Simulation summary

According to DFT-r2SCAN, ZrVAl [P4mm] has an orbital-resolved DOS at EF for Zr 4d (eV⁻¹ per Zr atom) of 0.73, an orbital-resolved DOS at EF for V 3d (eV⁻¹ per V atom) of 0.81 and an orbital-resolved DOS at EF for Al 3p (eV⁻¹ per Al atom) of 0.13. According to DFT-r2SCAN, Fe4Rh5Cu [P4/mmm] has an orbital-resolved DOS at EF for Fe 3d (eV⁻¹ per Fe atom) of 0.48, an orbital-resolved DOS at EF for Rh 4d (eV⁻¹ per Rh atom) of 0.20 and an orbital-resolved DOS at EF for Cu 3d (eV⁻¹ per Cu atom) of 0.18. At the r2SCAN+rVV10 level, Bi9I2 [P21/m] shows an orbital-resolved DOS at EF for Bi 6s (eV⁻¹ per Bi atom) of 0.030, an orbital-resolved DOS at EF for Bi 6p (eV⁻¹ per Bi atom) of 0.25 and an orbital-resolved DOS at EF for I 5p (eV⁻¹ per I atom) of 0.13. At the DFT-r2SCAN level, SrLaPd2 [P21/m] shows an orbital-resolved DOS at EF for Sr 4d (eV⁻¹ per Sr atom) of 0.52, an orbital-resolved DOS at EF for La 5d (eV⁻¹ per La atom) of 0.94, an orbital-resolved DOS at EF for La 4f (eV⁻¹ per La atom) of 0.074 and an orbital-resolved DOS at EF for Pd 4d (eV⁻¹ per Pd atom) of 0.11. At the DFT-r2SCAN level, CaY2Ga9 [P4/mmm] shows an orbital-resolved DOS at EF for Ca 3d (eV⁻¹ per Ca atom) of 0.39, an orbital-resolved DOS at EF for Y 4d (eV⁻¹ per Y atom) of 0.54, an orbital-resolved DOS at EF for Ga 4s (eV⁻¹ per Ga atom) of 0.12 and an orbital-resolved DOS at EF for Ga 4p (eV⁻¹ per Ga atom) of 0.31. At the DFT-r2SCAN level, Ca5Ge4 [C2/m] shows an orbital-resolved DOS at EF for Ca 3d (eV⁻¹ per Ca atom) of 0.26, an orbital-resolved DOS at EF for Ge 4s (eV⁻¹ per Ge atom) of 0.019 and an orbital-resolved DOS at EF for Ge 4p (eV⁻¹ per Ge atom) of 0.18. At the DFT-r2SCAN level, V12FeAl3 [Pmmm] shows an orbital-resolved DOS at EF for V 3d (eV⁻¹ per V atom) of 1.20, an orbital-resolved DOS at EF for Fe 3d (eV⁻¹ per Fe atom) of 0.42 and an orbital-resolved DOS at EF for Al 3p (eV⁻¹ per Al atom) of 0.20. At the DFT-r2SCAN level, YbPd2SiP [I4mm] shows an orbital-resolved DOS at EF for Yb 5d (eV⁻¹ per Yb atom) of 0.36, an orbital-resolved DOS at EF for Yb 4f (eV⁻¹ per Yb atom) of 1.29, an orbital-resolved DOS at EF for Pd 4d (eV⁻¹ per Pd atom) of 0.33, an orbital-resolved DOS at EF for Si 3p (eV⁻¹ per Si atom) of 0.36 and an orbital-resolved DOS at EF for P 3p (eV⁻¹ per P atom) of 0.25.